| Crystal | Space group | Case | Theory | Remark | Result |
|---|---|---|---|---|---|
| niobium metal | Im-3m | free-standing [111] nanowire (d = 0.57 nm), 4 atoms per repeat, 300 K, current along the wire | PBEsol on rescaled r²SCAN geometries | not checked against measurements | ballistic conductance 4.67 G₀; ballistic conductance per cross-sectional area 1.45 ×10¹⁵ S/m²; ratio to the bulk's ballistic conductance per area 0.757; ratio to the bulk's conductivity (at the same constant relaxation time) 0.503; share of the ballistic conductance in the majority spin channel 54 % |
| Cu | Fm-3m | free-standing 0.48 nm diameter [110] nanowire, 4 atoms per repeat, 300 K, current along the wire | r2SCAN meta-GGA | not checked against measurements | ballistic conductance (Fermi level shifted by -0.2 eV) 2.98 G₀; ballistic conductance (Fermi level shifted by -0.1 eV) 3.00 G₀; ballistic conductance (Fermi level shifted by +0.1 eV) 3.00 G₀; ballistic conductance (Fermi level shifted by +0.2 eV) 3.02 G₀ |
| cobalt disilicide | Fm-3m | free-standing [100] nanowire (d = 1.04 nm), 36 atoms per repeat, as Co12Si24, 300 K, current along the wire | PBEsol on rescaled r²SCAN geometries | not checked against measurements | ballistic conductance (Fermi level shifted by -0.2 eV) 3.77 G₀; ballistic conductance (Fermi level shifted by -0.1 eV) 4.06 G₀; ballistic conductance (Fermi level shifted by +0.1 eV) 4.97 G₀; ballistic conductance (Fermi level shifted by +0.2 eV) 4.70 G₀ |
| elemental silver | Fm-3m | free-standing [110] nanowire (d = 2.04 nm), 55 atoms per repeat, 300 K, current along the wire | PBEsol on rescaled r²SCAN geometries | not checked against measurements; the k-mesh may miscount a channel | ballistic conductance (Fermi level shifted by -0.2 eV) 35.8 G₀; ballistic conductance (Fermi level shifted by -0.1 eV) 36.7 G₀; ballistic conductance (Fermi level shifted by +0.1 eV) 35.0 G₀; ballistic conductance (Fermi level shifted by +0.2 eV) 32.9 G₀ |